1. Ba7Ta3O15 [P1, no. 1]: DFT-r2SCAN compression modulus 82 GPa
2. Cs5Sb2Br12 [C2/m]: r²SCAN+rVV10 DOS at EF with SOC 0.35 per eV per atom
3. LiNi2Br6 [C2/m]: r²SCAN+U+rVV10 local magnetic moment on Ni 1.54 Bohr magnetons
4. Cs4PbO4 [P21/c, no. 14]: r²SCAN+rVV10 rate of change of the band gap with pressure 107 meV/GPa, computed change in band gap per unit volumetric strain -2.78 eV, computed logarithmic volume derivative of the minimum direct bandgap -2.78 eV, B 25.9 GPa
5. Mo5Re24 [I-43m, no. 217]: DFT-r2SCAN real dielectric function ε1(633 nm) 1.9, ε2 at 633 nm 39
6. ZrCrPt6 [P4/mmm, no. 123]: DFT-r2SCAN compression modulus 235 GPa
7. SnTaS2 [P63/mmc, no. 194]: DFT-r2SCAN λ_dip (reflectance) 480 nm, reflectance at the dip 32 %
8. Sr2PbCdCl8 [P2/m]: r²SCAN+rVV10 shifted to the HSE06 gap long-wavelength index of refraction 1.79, high-frequency dielectric constant ε∞ 3.19, real part of the complex refractive index at 589 nm 1.82, long-wavelength birefringence 0.064, birefringence Δn at 589 nm 0.070, Abbe value 31
9. CuPd2O5 [C2/c, no. 15]: DFT-r2SCAN magnetization M 0.00 μB per atom
10. Y6Ni2Cu [Immm, no. 71]: DFT-r2SCAN real dielectric function ε1(633 nm) -4.0, ε2 at 633 nm 20
11. FrKF4 [C2/c]: r²SCAN shifted to the HSE06 gap long-wavelength index of refraction 1.47, high-frequency dielectric constant ε∞ 2.16, real part of the complex refractive index at 589 nm 1.50, long-wavelength birefringence 0.257, birefringence Δn at 589 nm 0.306, Abbe value 19
12. VIrP [Pnma, no. 62]: DFT-r2SCAN cohesive energy Ec including the spin-orbit interaction 5.60 eV/atom
13. Hf10CuSb5 [I422, no. 97]: DFT-r2SCAN ΔEf -0.53 eV/atom
14. Hf5NbSi4 [P4/m, no. 83]: DFT-r2SCAN elastic stiffness constant C11 329 GPa, elastic stiffness constant C12 71.9 GPa, elastic stiffness constant C13 101 GPa, elastic stiffness constant C33 231 GPa, elastic stiffness constant C44 129 GPa, elastic stiffness constant C66 102 GPa
15. Na2Ho2B2TeO10 [P21/c, no. 14]: DFT-r2SCAN energy separation between the two highest valence bands 0.00 eV
16. Ag2NiO3 [P-3m1, no. 164]: r²SCAN+U compression modulus 159 GPa
17. tin(II) tetrachloroaluminate (Al2SnCl8) [C2/c, no. 15]: r²SCAN+rVV10 atomic volume 27.7 A^3/atom
18. K2Cu3(SeO3)4 [P-1]: r²SCAN+U O 2p electron count per atom (filled states) 5.0, occupied O 2p band centre relative to the VBM -2.86 eV
19. Ba2SrCa7 [Cmmm]: DFT-r2SCAN mean Ba Bader volume 48.7 Å3, mean Sr Bader volume 34.3 Å3, mean Ca Bader volume 50.8 Å3
20. Mn6FeRu [Cmmm, no. 65]: DFT-r2SCAN bulk resistivity times mean free path along the axis where the product is largest 36.4 ×10⁻¹⁶ Ω m², degree of transport spin polarisation -2 %
21. KMgBO3 [P213, no. 198]: DFT-r2SCAN modulus of rigidity (G) 26.0 GPa, Young's modulus 68.6 GPa, Poisson ratio (ν) 0.32, calculated density 2.57 g/cm³, B 62.1 GPa, universal anisotropy index A^U 0.08; vs observed: density = 2.543 g/cm³ (powder, X-ray density, X-ray diffraction)
22. PbCdF4 [P4/mmm, no. 123]: DFT-r2SCAN mean Bader charge on lead atoms 1.62 e, mean Bader charge on cadmium atoms 1.53 e, mean Bader charge on fluorine atoms -0.79 e
23. MgAgAl3 [P21/m, no. 11]: DFT-r2SCAN absorption cross section per unit volume of a small sphere in water from 400 to 700 nm 7.1 μm²/μm³, absorption cross section per unit volume of a small sphere in water from 700 to 1350 nm 2.2 μm²/μm³
24. ordered AgGa2.5Al2.5 [C2/m, no. 12]: DFT-r2SCAN absorption cross section per unit volume of a small sphere in water from 400 to 700 nm 5.0 μm²/μm³, absorption cross section per unit volume of a small sphere in water from 700 to 1350 nm 1.2 μm²/μm³